[r2SCAN] MgZrRuIr (F-43m): mean Bader charge (Mg) = 1.60 e, mean Bader charge (Zr) = 1.66 e, mean Bader charge (Ru) = -1.22 e, mean Bader charge (Ir) = -2.03 e
[r²SCAN+rVV10 shifted to the HSE06 gap] CsDyS2 (R-3m): refractive index at 589 nm (across c) = 2.29, refractive index at 589 nm (along c) = 2.23